Computed values

Compound, Symmetry, System, Method, Result
Li4ZnP2, R3m, -, r²SCAN+rVV10, bulk modulus B0 55 GPa
rhombohedral Sr4PbTe5, R-3m, -, r²SCAN+rVV10, bulk modulus B0 38 GPa
FeO, C2/m, -, HSE06, computed energy gap 1.72 eV
Nd6Bi2O7, Pccm, -, "a learned potential, on a structure that the potential relaxed and DFT didn't", "V_MLIP (MLIP-relaxed geometry, not DFT-relaxed) 20.00 Å^3/atom; formation energy from a machine-learning potential on its own relaxed structure without DFT relaxation -3.127 eV/atom; ML-potential decomposition energy (negative if stable, structure relaxed by the potential and not by DFT) 52 meV per atom"
orthorhombic Mg2HgS3, Fdd2, -, "AMSET without the carriers' screening of phonons (r²SCAN's bands fitted to HSE06's, with spin-orbit coupling)", "AMSET-calculated hole mobility μh at 900 K 1 cm² V⁻¹ s⁻¹; AMSET power factor S²σ at optimal hole doping at 900 K 3.2 μW/(cm K²); Seebeck coefficient calculated with AMSET at 900 K and a hole concentration of 10¹⁹ cm⁻³ 556 μV/K; ZT_max (p-type, T = 900 K, κph assumed) 0.26; μh (AMSET, 900 K, second-best axis) 1 cm² V⁻¹ s⁻¹; intrinsic hole–polar-phonon scattering rate at 900 K 791.9 per ps"
D022-TiGa3, I4/mmm, -, "r²SCAN, harmonic", "lowest optical phonon frequency ω_opt(Γ) in r2SCAN (< 0 if imaginary) 109 cm-1; max. phonon frequency at q = 0 (r2SCAN, without NAC) 278 cm-1; lowest phonon frequency at cell-doubling wave vectors from r2SCAN (negative values denote imaginary modes) 79 cm-1; phonon ω_min (r2SCAN, negative if imaginary, else 0) 0 cm-1; ω_max (r2SCAN) 291 cm-1; average phonon frequency (r2SCAN) 172 cm-1"
trigonal TeS2, P-3m1, -, evGW0, computed energy gap 0.57 eV
monoclinic Sr2RhCd, P21/m, -, "r²SCAN, for the best-conducting or the mean polarisation", energy of the first plasmon for the polarisation of highest conductivity or averaged over polarisations 5.61 eV
orthorhombic Tb2BeAl2B7, Amm2, -, r2SCAN, "ρph(300 K) along the best-conducting direction (r2SCAN) 5.92 micro-ohm cm; resistivity anisotropy ρ_max/ρ_min (r2SCAN) 5.54; phonon-limited resistivity at 77 K from the Ziman formula (r2SCAN) 0.74 micro-ohm cm; temperature coefficient of the phonon-limited resistivity at 300 K 0.533 % per K; electron transport lifetime τtr at 300 K (Drude model, r2SCAN) 20.4 fs; r2SCAN plasma frequency 4.44 eV"
rhombohedral Sc2Al4WO12, R-3, temperature: 300, "Boltzmann equation in PET-MAD, on a structure that the potential relaxed and DFT didn't", "MLIP-BTE ⟨κ_lat⟩ at 300 K 10.15 W m-1 K-1; lattice thermal conductivity (LTC) along the highest-LTC direction, MLFF-based BTE, 300 K 10.31 W m-1 K-1; min. principal κL (300 K, BTE, MLIP) 9.83 W m-1 K-1; κL,max/κL,min at 300 K (MLIP, BTE) 1.05; isotopically pure mean κL at 300 K (MLIP, BTE) 10.18 W m-1 K-1; mode-averaged relative phonon linewidth ⟨Γ/ω⟩ (MLFF + BTE, 300 K) 1.28 %"
Sc3Zn3O, Fd-3m, (100) surface, r2SCAN, surface formation energy 1.65 J/m^2
trigonal Nb2V4O9, P-3c1, -, r²SCAN+U, shear modulus μ 62 GPa; modulus of elasticity in tension 167 GPa